SCAN run on Ti2Cu2InGa (P-6m2), on the lattice of Ti2Pd2InGa finished: calculated bandgap energy = 0.00 eV
HSE06 hybrid DFT run on Ca4H6BrCl (C2/m) finished: calculated bandgap energy = 2.61 eV
r²SCAN50 run on orthorhombic BeHgCdTe3 (Imm2, orthorhombic) finished: calculated bandgap energy = 3.54 eV
HSE06 hybrid DFT run on rhombohedral KAcSeTe (R3m, rhombohedral) finished: calculated bandgap energy = 2.75 eV